Calculated properties

Formula; Space group; System; Theory; Surface energy γ [J/m^2]
(010)-oriented PbSnSTe surface; #8; 8.6 Å film; DFT-PBEsol; 0.30